Computed values

Within DFT (r2SCAN), MgTa₂N (No. 194) is found to have an atomic volume of 15 Å^3/atom.

the LiCu₃TiS₄(100) surface (No. 215) was studied in DFT (r2SCAN), where its surface energy equals 0.6 J m⁻².

SrCaU₂O₈ (No. 12) was studied in DFT (r2SCAN), where its crystal density equals 7.65 g/cm^3, its energy relative to competing phases equals 5 meV/atom and its cohesive energy per atom equals 6.59 eV atom⁻¹.

Within DFT (r2SCAN), PrNiSn₃ (No. 65) is found to have a shear modulus of 47 GPa and a Young modulus of 118 GPa.

Within HSE06, with the vacuum from r2SCAN+rVV10, the (001) surface of SrPbS4 (P4/nbm) (against: TiO2) is found to have a HSE06 ionization potential of 3.88 eV and an electron affinity (EA) from the HSE06 hybrid functional of 2.01 eV.

Within DFT (r2SCAN), CuAu₃Al₂ (No. 99) is found to have a net magnetization of 0.0 μB per atom.

Li4Cu2SbP (Pmn21) was studied in DFT (r2SCAN), where its crystal density equals 3.34 g/cm^3, its energy relative to competing phases equals 141 meV/atom and its cohesive energy per atom equals 2.94 eV atom⁻¹.

LiSc2Ti2N5 (P-1) was studied in hybrid DFT (HSE06), where its atomic volume equals 10 Å^3/atom.

Cu in dilute solid solution in CrCoB₈ (No. 10) was studied in DFT (r2SCAN), where its solution energy of Cu equals 1.57 eV, its E_sol(Cu) at the solubility limit equals 1.57 eV, its volume change per Cu solute atom equals 2.3 Å^3 and its excess of the dissolution enthalpy at saturation over its element-referenced value equals 0.00 eV.

Within hybrid DFT (HSE06), Ca₂AlTaO₆ (No. 14) is found to have a computed smallest valence-to-conduction band separation at the same k-point of 5.97 eV and a bandgap calculated with spin–orbit coupling (SOC) of 5.80 eV.

Within r2SCAN+rVV10, Ni₇Ga₁₆CrS₃₂ (No. 12) is found to have a computed bandgap energy of 0.1 eV.

Ta₃Nb₂V₂S₂ (No. 139) was studied in DFT (r2SCAN), where its E_f equals -0.4 eV atom⁻¹.